ordered W0.25Mo0.75Se2 in Imm2, No. 44, neutral W_Mo (site 1 of 2), cell size N_atoms = 24; MGGAC; calculated width of the largest electronic gap close to E_F 1.028 eV; calculated ε(lowest unoccupied) − ε(highest occupied) 1.028 eV